Computed values

FeCo₃Al₄ (P4/mmm, no. 123) | r2SCAN (remark: With all its spins parallel, the crystal lies 17 meV per spin above this order in r2SCAN, which is far more than in the model. So its spins don't follow the model, and none of these values can be relied on) | site-averaged Fe spin moment (incl. induced contributions) 2.11 Bohr magnetons
Ba2FeTiO6 (Fm-3m) | r2SCAN | site-averaged Fe spin moment (incl. induced contributions) 3.98 Bohr magnetons